First-principles data

formula, symmetry, case, theory, remark, result
"otherwise H-covered Si0.5Ge0.5(001)-2×1, strained to the lattice of Si (−2.0%)", -, "reaction Cl* + H* → HCl(g) (recombinative desorption) at neighbouring atoms of two dimers in one row (Si-Cl and Ge-H), 2.36 nm² cell", r2SCAN+rVV10, "not checked against measurements; a state with two lone dangling bonds may have a lower, spin-polarized form; one random arrangement of the alloy", reaction energy (to the separated products) 2.93 eV
Ga2O3 (amorphous), -, "O atom (bonded to 3 Ga; 2.55 Å from the defect) at an O vacancy holding one H (charge -1; as H on metal; the missing O was bonded to 3 Ga; nearest metals Ga at 1.8 Å, Ga at 1.9 Å, Ga at 2.4 Å, Ga at 3.3 Å and Ga at 3.6 Å)", HSE06 on r2SCAN geometries, "such values missed their lab check; a learned potential made the glass; metals trap two of the electrons, and in HSE06 such forms are almost never as stable as charge +1", quadrupole coupling C_Q of ¹⁷O 4.56 MHz
(001)-oriented polar orthorhombic Hf0.5Zr0.5O2 (space group Pca2_1) between short-circuited (110)-oriented copper electrodes, -, "8 cation planes in the ordered alloy film, lattice mismatch taken up by straining the fcc copper, sharp-interface monodomain model, polarization relative to the cubic fluorite parent", PBEsol with a finer k-mesh on r2SCAN+rVV10 geometries, the same calculation in HSE06 missed its lab check, electron barrier (interface that the polarization points away from) 1.68 eV; electron barrier (interface that the polarization points toward) 1.78 eV; hole barrier (interface that the polarization points away from) 2.35 eV; hole barrier (interface that the polarization points toward) 2.25 eV
rhodium silicide, P2_13, "Rh interstitial (Rh_i), lowest-energy non-dumbbell interstitial found, in an open site", r2SCAN + dilute-defect thermodynamics with r2SCAN vibrations, not checked against measurements, log10 of the equilibrium concentration per lattice site at 400 °C (stoichiometric crystal) -27.2; log10 of the equilibrium concentration per lattice site at 400 °C (0.2 at.% excess Rh) -21.8; log10 of the equilibrium concentration per lattice site at 400 °C (0.2 at.% excess Si) -32.7
manganese impurity at the Σ5 (210)[001] symmetric tilt boundary in fcc iridium, -, "taking the place of iridium atoms, 3.03 solute atoms per square nanometre", LDA, -, magnetic moment of the Mn solute 3.37 μB
amorphous Al2O3 bearing 7.2 OH groups per square nanometer, -, "surface O atom (bonded to H and 2 Al; donating an H bond to Cl; 2.5 Å below the adsorbate-free surface's top heavy atom) beside intact adsorbed HfCl4, adsorbed at an areal density of 0.90/nm²", PBEsol ΔSCF on r2SCAN+rVV10 geometries, "its lab check passed, but had no case like this; one small patch, and a learned potential made the glass; the surface is metastable, as it has a lower form; a bond of the surface opens", "core-level O 1s binding energy (from the vacuum level of the adsorbate-free surface, calibrated to one measured line) 538.12 eV; core-level O 1s binding-energy shift (relative to the substrate's own line) 2.08 eV"
"Ge-substituted 4H-SiC (P63mc, 2.08% of Si atoms replaced, dopant density 1.0×10²¹ cm⁻³)", -, "neutral dopants periodically arranged on hexagonal sites (4 C neighbors, symmetry 3m), undoped lattice constants from r2SCAN, SOC omitted", HSE06 on r2SCAN geometries, "not checked against measurements; another form is close in energy, and other methods may prefer it", "dopant scattering potential for electrons (rms matrix element times cell volume, between states 1.18 Å⁻¹ apart and 0.00 eV from the band edge) 10 eV Å³"
α-cristobalite SiO2 (101) with silanol number αOH = 4.9 nm⁻² (single silanols), -, "O atom (in C6H21HfN3O4Ta; bonded to Ta and Hf) of the adsorbed product of the step Ta-O-H* + Hf(NMe2)4 → Ta-O-Hf(NMe2)3* + HNMe2 (earlier: TaCl5 binds at O-H and loses Cl as HCl, then H2O replaces the grafted group's Cl with OH, releasing HCl (four times)), adsorbed at an areal density of 0.61/nm²", r2SCAN ΔSCF on r2SCAN+rVV10 geometries, not checked against measurements; the product may have lower forms, core-level O 1s binding-energy shift (relative to O bonded to 2 H in gaseous H2O) -3.57 eV; initial-state part of the O 1s shift (relative to O bonded to 2 H in gaseous H2O) 0.13 eV; final-state (screening) part of the O 1s shift (relative to O bonded to 2 H in gaseous H2O) -3.70 eV